Simulation summary

Compound; Theory; Remark; Cahill–Pohl κ_min at 300 K [W m⁻¹ K⁻¹]; Glass-limit thermal conductivity from Cahill's formula for T ≫ Θ_D [W m⁻¹ K⁻¹]; v_L [km s⁻¹]; Transverse acoustic velocity [km s⁻¹]
melt-quenched amorphous Hf0.87Zr0.13O1.83N0.12; r2SCAN+rVV10; a learned potential made the glass; 0.92; 1.0; 4.87; 2.51
melt-quenched amorphous Hf0.57Al0.43O0.71N0.71; r2SCAN+rVV10; a learned potential made the glass; 1.0; 1.2; 5.38; 2.88
melt-quenched amorphous HfO2–TiO2 (85 mol% HfO2, 15 mol% TiO2); r2SCAN+rVV10; a learned potential made the glass; 0.96; 1.1; 4.99; 2.58
amorphous Hf57Sc43 oxide; r2SCAN+rVV10; a learned potential made the glass; 1.0; 1.2; 5.45; 2.81